First-principles data

Compound, Symmetry, Theory, Formation energy [eV per atom]
MgScCo4, F-43m, DFT (r2SCAN), -0.19
Ca2 O8 Si3, "C2/m, No. 12", DFT (r2SCAN), -3.06